crystal & system & theory & remark & Ge 3d5/2 photoelectron peak position on a vacuum-referenced binding-energy scale calibrated with one experimental line [eV] & Ge 3d5/2 binding energy shift relative to the substrate peak [eV] \\
\hline
Ge(100)(2×1) with 0.5 ML OH and 0.5 ML H paired on each dimer, with OH confined to one side of the row & surface Ge atom (bonded to 4 Ge; 2.9 Å below the surface's top heavy atom; one of 8 alike) & HSE06 ΔSCF on r2SCAN+rVV10 geometries & a 3p hole stands in for the 3d one & 33.89 & -0.06 \\